DFT results

BF3·HF (P-1, No. 2); G0W0@r2SCAN; calculated direct QP gap (G₀W₀+SOC): 14.29 eV; calculated offset of the smallest direct gap above the band gap in G0W0 with SOC: 0.10 eV
K2Pb2O3 (I213, No. 199); hybrid DFT (HSE06); calculated bandgap energy: 2.26 eV